{"compound": "surface-hydroxylated bixbyite-structured In2O3(111) bearing 3.4 bridge-bonded OH per nm²", "system": "surface In atom (bonded to 5 O, and to O of the adsorbate; 1.4 Å below the adsorbate-free surface's top heavy atom; one of 2 alike) beside the adsorbed product of the step OH* + CF3COOH → O2CCF3* + H2O, at a coverage of 0.56/nm²", "method": "r²SCAN ΔSCF on r²SCAN+rVV10 geometries", "remark": "its lab check passed, but had no case like this; its calibration, in a metal, may not carry over; the product may have lower forms", "core-level In 3d5/2 binding energy (from the vacuum level of the adsorbate-free surface, calibrated to one measured line) [eV]": 448.45}